First-principles data

Crystal & Symmetry & System & Functional & Remark & N(E) within ~0.2 eV of E$_F$ [states/eV per atom] \\
\hline
magnesium yttrium platinum silicide MgYPt$_2$Si$_2$ & P$\bar{3}$m1 & - & HSE06 hybrid DFT & - & 0.303 \\
ZrCu2In & - & (110) film, about 9 Å thick, with Ag for the outermost Cu & r2SCAN meta-GGA & doubtful & 0.502 \\